DFT results

MACE-MPA-0 (machine-learned potential) run on Sn3CuO4 (space group P4mm) (remark: doubtful: it includes the strain energy of another functional's geometry) finished: enthalpy of formation = -1.19 eV/atom
DFT-PBE run on Nb1 Ti5 (space group Pmmm, #47) finished: enthalpy of formation = 0.08 eV/atom
MACE-MPA-0+D3(BJ) (machine-learned potential) run on ZnSnPAs (space group I212121) finished: enthalpy of formation = -0.16 eV/atom
DFT-PBE run on I1 P1 W1 (space group P-6m2, #187) (remark: doubtful: it includes the strain energy of another functional's geometry) finished: enthalpy of formation = 0.35 eV/atom
DFT-PBE run on Al2ZnO4 spinel (space group Fd-3m, #227) finished: enthalpy of formation = -2.63 eV/atom; vs observed: formation enthalpy -2067 kJ/mol, or -3.06 eV/atom (cubic)
DFT (r2SCAN) run on Nb2 O6 Pb1 Sr1 (space group P4/mmm, #123) finished: enthalpy of formation = -2.68 eV/atom
PET-OMat-S (machine-learned potential) run on Ag3 Sn2 Ta3 (space group P4mm, #99) finished: enthalpy of formation = 0.10 eV/atom
DFT-PBE run on Co1 Mn1 Ru1 Si1 (space group F-43m, #216) finished: enthalpy of formation = -0.41 eV/atom